First-principles data

At the r²SCAN-D4//ωB97X-D3(BJ) level, the gas-phase dissociative electron attachment e⁻ + MoO2FCl → MoO2F⁻ + Cl (remark: not checked against measurements) shows a thermochemical threshold energy at 0 K of 2.37 eV.